DFT results

At the B3LYP-D4/C-PCM level, the first transition state in the aqueous cleavage of the Si-Si bond of SiH-Si under the dimer of a nine-atom cage cut from Si(100) and capped with H (a cluster model of silicon) by HF2⁻ (3 further explicit waters, etchant at 1 mol/L, associative path; at this point: Si-F forms and 2 H transfers) shows a length of the Si–Si bond to the leaving group of 2.504 angstrom, an imaginary frequency magnitude of 41 1/cm, a forming Si–F bond distance of 1.814 angstrom and an angle between the forming bond and the leaving-group bond of 176 deg.
According to B3LYP-D4/C-PCM, the first intermediate in the aqueous cleavage of the Si-Si bond of SiF3-Si(SiH3)(GeH3)2 (a cluster model of SiGe) by HF (3 further explicit waters, etchant at 1 mol/L, associative path; at this point: adduct) has a length of the Si–Si bond to the leaving group of 2.342 angstrom.
At the ωB97X-D3(BJ) level, the silylation channel of the gas-phase SiH$_3$N(CH$_3$)$_2$ + Si$_2$Cl$_6$ reaction leading to SiH$_3$SiCl$_3$ + SiCl$_3$N(CH$_3$)$_2$ shows a Si-Si distance (new bond in the first product) of 2.31 Å, a Si-Si Mayer bond order (new bond in the first product) of 0.94, a reaction-centre Si charge in the first product by Hirshfeld partitioning of 0.22 e, a new Si–N bond length in the second product of 1.68 angstrom, a Mayer's bond order for the new silicon-nitrogen bond in the second-listed product of 1.27 and a q(Si) (Hirshfeld, second product) of 0.38 e.
According to B3LYP-D4/C-PCM, the second transition state in the aqueous oxidation of the Si-Si bond of SiH3-SiH3 (a cluster model of silicon) by HO2⁻ (no further explicit waters, etchant at 1 mol/L, multistep oxidation; at this point: Si-O forms and Si-O breaks) has a length of the Si–Si bond to the leaving group of 2.322 angstrom, an imaginary frequency magnitude of 87 1/cm, a forming Si–O bond distance of 2.560 angstrom and an angle between the forming bond and the leaving-group bond of 63 deg.
At the ωB97X-D3(BJ) level, the reactant complex of the gas-phase oxidative addition Mo(CH2CHCHCH2)2 + Si2H6 → Mo(CH2CHCHCH2)2(SiH3)2 (triplet) shows a scissile Si–Si bond distance of 2.34 angstrom, a Mayer bond order of the Si-Si bond cleaved in the reaction of 0.91, an internuclear distance R(Mo–Si) for the shorter bond formed on going from reactants to products of 2.55 angstrom, a Mayer bond order of the shorter Mo-Si bond formed in the reaction of 0.61, a Mo–Si bond length (longer bond formed by the reaction) of 3.83 angstrom and a Mayer BO of the longer Mo-Si bond created by the reaction of 0.03.
According to B3LYP-D4/C-PCM, the third transition state in the aqueous cleavage of the Si-Si bond of Si(OH)F-Si on an edge of a ten-atom cage cut from silicon and capped with H, as on a (100) face (a cluster model of silicon) by OH⁻ with N(CH3)4⁺ (3 further explicit waters, etchant at 1 mol/L, its parts already together, associative path; at this point: H transfer) has a length of the Si–Si bond to the leaving group of 4.220 angstrom and an imaginary frequency magnitude of 1019 1/cm.
According to B3LYP-D4/C-PCM, the first transition state in the aqueous cleavage of the Si-Si bond of Si(OH)3-SiH2PH2 (a cluster model of phosphorus-doped silicon) by HF (3 further explicit waters, etchant at 1 mol/L, associative path; at this point: Si-F forms) has a length of the Si–Si bond to the leaving group of 2.332 angstrom, an imaginary frequency magnitude of 150 1/cm, a forming Si–F bond distance of 2.207 angstrom and an angle between the forming bond and the leaving-group bond of 77 deg.
At the B3LYP-D4/C-PCM level, the intermediate in the aqueous cleavage of the Si-Si bond of SiHF2-SiH3 (a cluster model of silicon) by OH⁻ with N(CH3)4⁺ (3 further explicit waters, etchant at 1 mol/L, its parts already together, associative path; at this point: adduct) shows a length of the Si–Si bond to the leaving group of 2.359 angstrom, a silicon–oxygen distance in the new bond of 1.697 angstrom and an angle between the newly formed bond and the leaving-group bond of 121 deg.
According to ωB97X-D3(BJ), the gas-phase reaction Mo(cyclo[CH2CHCHCHCHCHCH])(CO)2 + Si(OH)3(Si(OH)3) → Mo(cyclo[CH2CHCHCHCHCHCH])(Si(OH)3)2(CO)2 (second reactant: a molecular model of an oxygen vacancy, which is an Si-Si bond; surface modeled: silica) has a Si···Si separation in the product (cleaved bond) of 2.95 angstrom, a product-state Si–Si bond order from Mayer analysis (bond broken in the reaction) of 0.16, a Mo-Si distance of the shorter new bond in the product of 2.51 angstrom, a product Mo-Si Mayer bond order, shorter of the new bonds of 0.75, a d(Mo-Si), longer new bond, product of 2.52 angstrom and a MBO of the longer newly formed Mo–Si bond in the product of 0.74.
At the B3LYP-D4/C-PCM level, the second transition structure in the aqueous cleavage of the silicon-silicon bond of SiF$_3$-SiH$_2$OH (a cluster model of silicon) by HF (3 further explicit waters, etchant at 1 mol/L, associative path; at this point: Si-Si breaks and 3 H transfers) shows a length of the Si–Si bond to the leaving group of 3.472 angstrom and an imaginary frequency magnitude of 68 1/cm.
According to B3LYP-D4/C-PCM, the second transition state in the aqueous oxidation of the Si-Si bond of SiH(SiH3)F-SiH3 (a cluster model of silicon) by H2O2 with HF (3 further explicit waters, etchant at 1 mol/L, its parts already together, multistep oxidation; at this point: 2 Si-O bonds form, Si-Si breaks and O-O breaks) has a length of the Si–Si bond to the leaving group of 2.423 angstrom, an imaginary frequency magnitude of 444 1/cm, a forming Si–O bond distance of 2.898 angstrom and an angle between the forming bond and the leaving-group bond of 105 deg.
At the B3LYP-D4/C-PCM level, the second transition state in the aqueous cleavage of the Si-Si bond of Si(OH)3-Si(SiH3)2GeH3 (a cluster model of SiGe) by HF2⁻ (3 further explicit waters, etchant at 1 mol/L, associative path; at this point: Si-Si breaks) shows a length of the Si–Si bond to the leaving group of 2.774 angstrom and an imaginary frequency magnitude of 93 1/cm.